Simulation summary

- amorphous SiO₂ bearing 4.1 OH groups per square nanometer, F atom (in a molecule with no bond to the surface; bonded to Cl; accepting an H bond from O; one of 2 alike) of intact adsorbed ClF3, coverage 0.69 × 10¹⁴ cm⁻²: HSE06 ΔSCF on r2SCAN+rVV10 geometries (remark: its lab check passed, but had no case like this; one small patch, and a learned potential made the glass; the surface is metastable, as it has a lower form) F 1s BE (vs. E_vac of the adsorbate-free surface, one-point calibration to experiment) 690.87 eV
- amorphous Si₃N₄ bearing 4.3 NH₂ groups and 4.3 NH groups per square nanometer, F atom (bonded to Si of the surface; the higher in binding energy of 2 such) of reacted F2 (split into 2 × F (on Si)), coverage 0.86 × 10¹⁴ cm⁻²: HSE06 ΔSCF on r2SCAN+rVV10 geometries (remark: its lab check passed, but had no case like this; one small patch, and a learned potential made the glass; the surface is metastable, as it has a lower form; other products may be lower) F 1s BE (vs. E_vac of the adsorbate-free surface, one-point calibration to experiment) 689.95 eV
- AlN(0001), with NH2 on three in four of the top Al atoms and NH3 on the rest, F atom (in C4HF5; bonded to C; F-C 1.32 Å; one of 2 alike) of reacted hexafluorobutadiene (split into C4HF5 (with H from the slab, on N) and F (with no bond to the surface)), coverage 1.00 per nm²: r2SCAN ΔSCF on r2SCAN+rVV10 geometries (remark: its lab check passed, but had no case like this; the slab has an unscreened polarization field; the slab's own field lowers the top's lines by roughly 0.55 eV against the substrate's; other products may be lower) F 1s BE (vs. E_vac of the adsorbate-free surface, one-point calibration to experiment) 691.92 eV
- SiO₂/4H-SiC (polar faces, model 3), added F atom (bonded to 1 C at 1.43 Å; 0.6 Å into the amorphous SiO2 from the interface at the C face (000-1) of 4H-SiC) at a C dangling bond (backed by three Si) with added F (charge -2; 0.1 Å into the 4H-SiC from the interface at the C face (000-1) of 4H-SiC) in a stack: r2SCAN ΔSCF on HSE06 geometries (remark: atoms' shifts narrowly missed their lab check; one small model of the interface) F 1s binding energy relative to the 4H-SiC valence band maximum, calibrated to one measured line 683.50 eV
- fluorinated (001)-oriented m-HfO₂ slab with 7.6 bridge-bonded F atoms per nm², surface F atom (bonded to 2 Hf; 0.6 Å below the surface's top heavy atom; one of 4 alike): PBEsol ΔSCF on r2SCAN+rVV10 geometries (remark: its lab check passed, but had no case like this; one of several forms of this termination; the surface is metastable, as it has a lower form) vacuum-referenced F 1s core-level binding energy calibrated against one experimental peak 691.35 eV
- dimerized Si(100) (2×1) with a monolayer of H, one on each dimer atom, F atom (in FN; bonded to N) of reacted NF3 (split into FN (on Si) and 2 × F (on Si)), coverage 0.85 × 10¹⁴ cm⁻²: r2SCAN ΔSCF on r2SCAN+rVV10 geometries (remark: other products may be lower; less sure, as electrons probably drifted into a level that the hole pulls down) F 1s BE (vs. E_vac of the adsorbate-free surface, one-point calibration to experiment) 689.71 eV
- amorphous InGaZnO4 with 6.9 OH per nm², F atom (bonded to Mo, and to In of the surface; one of 2 alike) of intact adsorbed MoF6, coverage 0.86 per nm²: PBEsol ΔSCF on r2SCAN+rVV10 geometries (remark: its lab check passed, but had no case like this; one small patch, and a learned potential made the glass; the surface is metastable, as it has a lower form; at best metastable, as a reacted form is lower; a bond of the surface opens) F 1s BE (vs. E_vac of the adsorbate-free surface, one-point calibration to experiment) 689.30 eV
- (2×2)-O_hcp/Ru(0001) at θ_O = 0.25, F atom (in CF; bonded to C) of reacted CF2 (split into CF (on Ru) and F (on Ru)), coverage 0.99 × 10¹⁴ cm⁻²: r2SCAN ΔSCF on r2SCAN+rVV10 geometries (remark: its lab check passed, but had no case like this; other products may be lower) F 1s core-electron binding energy (CEBE) from EF on a scale anchored to one measured line 685.74 eV
- bare Co(0001) slab, F atom (in F5Mo; bonded to Mo, and to Co of the surface; F-Mo 2.04 Å, F-surface Co 2.02 Å; one of 2 alike) of reacted MoF6 (split into F5Mo (on Co) and F (on Co)), coverage 1.19 × 10¹⁴ cm⁻²: r2SCAN ΔSCF on r2SCAN+rVV10 geometries (remark: its lab check passed, but had no case like this; other products may be lower) F 1s core-electron binding energy (CEBE) from EF on a scale anchored to one measured line 683.45 eV
- Al₂O₃ (amorphous, 7.2 surface F per nm²), surface F atom (bonded to Al, and to In of the adsorbate; 0.7 Å below the adsorbate-free surface's top heavy atom) beside intact adsorbed InMe3, coverage 0.90 × 10¹⁴ cm⁻²: r2SCAN ΔSCF on r2SCAN+rVV10 geometries (remark: its lab check passed, but had no case like this; one small patch, and a learned potential made the glass; the surface is metastable, as it has a lower form; at best metastable, as a reacted form is lower; a bond of the surface opens) F 1s BE (vs. E_vac of the adsorbate-free surface, one-point calibration to experiment) 691.98 eV
- fluorinated (1̄11) face of monoclinic-phase ZrO₂ carrying 18.0 fluorine atoms per square nanometer, surface F atom (bonded to 2 Zr; 0.9 Å below the surface's top heavy atom; one of 9 alike): r2SCAN ΔSCF on r2SCAN+rVV10 geometries (remark: its lab check passed, but had no case like this; the surface is metastable, as it has a lower form) vacuum-referenced F 1s core-level binding energy calibrated against one experimental peak 691.89 eV
- clean NiSi(010) slab (Miller indices referred to the Pnma cell with b shortest), F atom (in CF2; bonded to C; one of 2 alike) of reacted CF3 (split into CF2 (on Si) and F (on Si)), coverage 0.89 × 10¹⁴ cm⁻²: RPBE ΔSCF on r2SCAN+rVV10 geometries (remark: its lab check passed, but had no case like this; the thin slab distorts; the surface is metastable, as it has a lower form; other products may be lower) F 1s core-electron binding energy (CEBE) from EF on a scale anchored to one measured line 685.91 eV
- bare Mo(110) slab, F atom (in F4W; bonded to W) of the adsorbed product of the step WF5* → WF4* + F* (earlier: WF6 dissociates at its bond to F), coverage 0.89 × 10¹⁴ cm⁻²: r2SCAN ΔSCF on r2SCAN+rVV10 geometries (remark: its lab check passed, but had no case like this; the product may have lower forms) F 1s core-electron binding energy (CEBE) from EF on a scale anchored to one measured line 684.69 eV
- bare Ir(111) slab, F atom (in F5Mo; bonded to Mo, and to Ir of the surface; one of 2 alike) of the adsorbed product of the step MoF6 → MoF5* + F*, coverage 0.98 × 10¹⁴ cm⁻²: PBEsol ΔSCF on r2SCAN+rVV10 geometries (remark: its lab check passed, but had no case like this; the product may have lower forms) F 1s core-electron binding energy (CEBE) from EF on a scale anchored to one measured line 683.16 eV
- bare CoSi2(111), ending in a Si-Co-Si trilayer, F atom (bonded to C; one of 3 alike) of intact adsorbed CF3COOH, coverage 0.91 per nm²: PBEsol ΔSCF on r2SCAN+rVV10 geometries (remark: its lab check passed, but had no case like this; at best metastable, as a reacted form is lower) F 1s core-electron binding energy (CEBE) from EF on a scale anchored to one measured line 687.82 eV
- GaN(0001) surface with three F atoms per four surface Ga atoms, surface F atom (bonded to Ga; level with the surface's top heavy atom; one of 3 alike): PBEsol ΔSCF on r2SCAN+rVV10 geometries (remark: its lab check passed, but had no case like this; the slab has an unscreened polarization field) vacuum-referenced F 1s core-level binding energy calibrated against one experimental peak 690.44 eV
- SiO₂/Si(001) (model 3), added F atom (bonded to 1 Si at 1.60 Å; 2.0 Å into the amorphous SiO2 from the interface) at a regular Si-Si bond with added F (charge -1; 0.4 Å into the Si from the interface) in a stack: PBEsol ΔSCF on HSE06 geometries (remark: atoms' shifts narrowly missed their lab check; one small model of the interface; the passivant doesn't stay bonded at the defect; the named bond stays whole, and another breaks) F 1s core-electron binding energy (CEBE) from the Si VBM, anchored to one measured line 685.70 eV
- bare RuAl(110), F atom (bonded to Ta; F-Ta 1.87 Å) of intact adsorbed TaF5, coverage 1.00 per nm²: RPBE ΔSCF on r2SCAN+rVV10 geometries (remark: its lab check passed, but had no case like this) F 1s core-electron binding energy (CEBE) from EF on a scale anchored to one measured line 684.73 eV
- clean C54-TiSi₂(001) slab, F atom (bonded to Ti of the surface) of reacted WF6 (split into F4W (on Si and Ti), F (on Si and Ti) and F (on Ti)), coverage 0.64 × 10¹⁴ cm⁻²: PBEsol ΔSCF on r2SCAN+rVV10 geometries (remark: its lab check passed, but had no case like this; the thin slab distorts; the surface is metastable, as it has a lower form; other products may be lower) F 1s core-electron binding energy (CEBE) from EF on a scale anchored to one measured line 683.75 eV
- gaseous silicon difluoride (SiF2), F atom (bonded to Si; one of 2 alike), free molecule: HSE06 ΔSCF on r2SCAN+rVV10 geometries vacuum-referenced F 1s core-level binding energy calibrated against one experimental peak 693.11 eV, F 1s XPS chemical shift referenced to the F atom bonded to H in the free HF molecule -1.20 eV